PET-MAD-S 1.6 (machine-learned potential) run on RhSi(010) surface in P21/c, No. 14, 9.2 Å thick layer finished: surface energy per unit area = 1.87 J m-2
rVV10 run on MnCrAl2O4Cl4 in Fmm2 finished: magnetic moment per atom = 0.58 μ_B/atom
PBE+U run on Mg3ZnO4 in R-3m, N substituting for O (next to 6 Mg), 1 in 36 finished: M_tot per cell = 1 μ_B, largest atomic spin magnetic moment = 0.470 μ_B
LDA run on beta-CdH2O2, free-standing 2D crystal, N = 4 layers (remark: doubtful) finished: hole eff. mass (directional harmonic avg.) = 1.013 m_0